Simulation summary

- Li₂HgTe₂ (space group I4/mmm, No. 139): DFT-r2SCAN electron band mass 0.23 m_e
- RbAgGaF₅ (space group Pmmm, No. 47): r2SCAN+D4 electron band mass 0.61 m_e
- Rb₂MgSiTe₄ (space group I4̄2m, No. 121): DFT-r2SCAN electron band mass 0.45 m_e
- LiScRhP (space group F4̄3m, No. 216): mTASK electron band mass 0.43 m_e